{"compound": "AsSSe₂Tl₃", "space_group": "Cm", "method": "DFT (PBE)", "minimum first-shell distance around Tl [Å]": 3.010, "maximum distance from Tl to its first-shell neighbors [Å]": 3.500}